tetragonal Mg2ScPd3 (P4/mmm)
functional: DFT (r2SCAN)
V/N: 16.5 Å3/atom

ZnAlSbTe (R3m)
functional: DFT (r2SCAN)
static dielectric constant κ: 11.2